DFT results

Crystal; Space group; Theory; Remark; Highest-frequency Γ mode without LO–TO splitting [cm⁻¹]
Na2PbClF6; Fm-3m; PET-MAD-S 1.6 (machine-learned potential); without LO-TO splitting; 490
CaHgAs; P6₃/mmc; SevenNet-0 (machine-learned potential); without LO-TO splitting; 134